Crystal, Symmetry, Case, Method, Remark, Quadrupole coupling eQVzz/h of ⁹¹Zr [MHz], Net spin on the atom (in its Voronoi cell) [electrons]
monoclinic zirconium oxide, P2₁/c, "nearest-neighbor Ge_Zr–La_Zr pair, charge 0, spin 1/2, about C1 symmetry, nucleus: Zr with 7 O at 2.06 to 2.21 Å, 2.18 Å from the atom with the most spin", r²SCAN on HSE06 geometries, "a lower, rearranged state exists", -25.9, -0.006
ordered Hf₀.₅Zr₀.₅O₂, Pc, "nearest-neighbor Mg_Hf–N_O pair, polar orthorhombic phase, Hf and Zr in alternate (001) planes, charge +2, spin 1/2, on the O site with 2 Hf and 1 Zr at a mean 2.11 Å, about C1 symmetry, nucleus: Zr with 7 O at 2.09 to 2.29 Å, 3.02 Å from the atom with the most spin", PBEsol on HSE06 geometries, -, -32.5, 0.014